Simulation summary

| Compound | Case | Method | Remark | Result |
|---|---|---|---|---|
| thermal ALD of Mo on Mo(110) from Mo(CH2CHCH2)Cp(CO)2, then O2, then NH3 | doses: 10 Pa for 2 s then 100 Pa for 10 s then 100 Pa for 10 s, with 5 s purges | a mean-field microkinetic model on RPBE//rev-vdW-DF2 (worse than guessing on published processes) | this model missed its lab check; the precursor already loosens a ligand as it lands; the model has no sink for the precursor's carbon, so any that stays limits growth; saturation is unsure, as dense layers rebuild the surface | lowest temperature of the ALD window (scanned from 50 to 400 °C) 325 °C |
| CH3(ads) on Ni(111) | in-plane cell area 0.85 nm² | rev-vdW-DF2 | the surface itself rearranges; a forced packing, past saturation | work function (11.8 per nm²) 4.28 eV; mean Bader charge per adsorbate (11.8 per nm²) -0.26 e |
| the aqueous cleavage of the Si-H bond of Si(SiH3)3-H (a cluster model of silicon) by water (helped by NH3) | 3 further explicit waters, etchant at 1 mol/L, associative path | LC-ωPBE-D3(BJ)/SMD//B3LYP-D4 | this method missed its lab check; the change with temperature is unreliable | log10 of the Eyring rate per bond in s⁻¹ (80 °C, 1 mol/L of etchant) -4.3 |
| Si(100)-(2×1), with one H on each dimer atom | reaction Si-H* + SiMe3(NHSiMe3) → Si-SiMe3* + SiMe3(NH2) (ligand exchange on a hydrogen-ended surface), 1.18 nm² cell | r²SCAN+rVV10 | so low a frequency is only rough | lower bound on the transition state's imaginary frequency 73 cm-1 |
| Sn(tBu)(NMe2)3 adsorbed on bare Cu(111) | coverage 0.67 per nm², reacted: split into SnC8H21N2 (on Cu) and C2H6N (on Cu), 1 Sn-N and 1 C-H bonds opened and 1 N-H bond formed | r²SCAN+rVV10 | this method missed its lab check; other products may be lower | reactive adsorption energy from the gas (negative if exothermic) -2.86 eV |
| interstitial H near the interface of Al2O3 on As-terminated In0.5Ga0.5As(001) | 9.2 Å into the In0.5Ga0.5As from interface 1, the upper As-terminated (001) face of In0.5Ga0.5As against Al2O3, bonded to 1 As + 1 In at charge +1, bonded to 1 Ga at charge -1 | DFT (r2SCAN) | one site in one model; one charge is only metastable; its depth differs with its charge; the same calculation in HSE06 missed its lab check | transition level above valence band of In0.5Ga0.5As (+1/-1) 0.54 eV; transition level above valence band of In0.5Ga0.5As (0/-1) 0.25 eV |
| tetragonal (P42/nmc) ZrO2 co-doped with 3.12 at.% Y and 3.12 at.% Ta (cation basis) | stress-free, Zr30YTaO64 SQS supercell, one configuration | hybrid DFT (HSE06) | not checked against measurements | mean optical permittivity 4.72 |
| anatase-type TiO2 with Hf occupying 1 of the Ti sites in 8 formula units | (101) film at +2% biaxial strain, space group P1, the ideal anatase cell's axes, single domain at 0 K and fixed strain | DFT-LDA | the same calculation in r2SCAN+rVV10 missed its lab check; the cell is polar, so this may be a frozen ferroelectric's response | mean static permittivity 132; static permittivity normal to the film 45.0; static permittivity along a 50.6; static permittivity along b 316; static permittivity along c 27.8 |
| Mo(OH)* ⟶ Mo* + OH* dissociation on the Si-terminated (110) facet of Mo5Si3 | - | harmonic transition-state theory on optB88-vdW//rev-vdW-DF2 | the same calculation in rev-vdW-DF2 missed its lab check on barriers; an earlier saddle may be higher | log10 of the forward rate constant in s⁻¹ (200 °C) 2.4; log10 of the forward rate constant in s⁻¹ (300 °C) 4.1; log10 of the forward rate constant in s⁻¹ (400 °C) 5.3; log10 of the backward rate constant in s⁻¹ (300 °C, per site at unit coverages) 11.3 |
| third transition state in the aqueous cleavage of the Si-N bond of Si(NHSiH3)2F-NHSiH3 (a cluster model of silicon nitride) by water | 3 further explicit waters, in pure water, associative path; at this point: Si-N breaks | B3LYP-D4/C-PCM | - | Si-N distance (bond to the leaving group) 2.488 Å; magnitude of the imaginary frequency 110 cm-1 |
| gas-phase reaction Mo(C2Me2)(CO)5 → Mo(C2Me2)(CO)4 + CO | C2Me2: 2-butyne | a collision-limit estimate on CCSD(T)//PBE0-D3(BJ) | not checked against measurements | log10 of an upper bound on the high-pressure rate constant in s⁻¹ (200 °C) 7.6; log10 of an upper bound on the high-pressure rate constant in s⁻¹ (300 °C) 9.3; log10 of an upper bound on the high-pressure rate constant in s⁻¹ (400 °C) 10.5 |
| gas-phase reaction TeH(hmds) → Te + SiMe3(NHSiMe3) | hmds: bis(trimethylsilyl)amido | PBE0-D3(BJ) | not checked against measurements; the products need a change of spin | activation enthalpy at 298 K (one step) 135.5 kJ/mol; activation entropy at 298 K and 1 bar (one step) -2 J/(mol K) |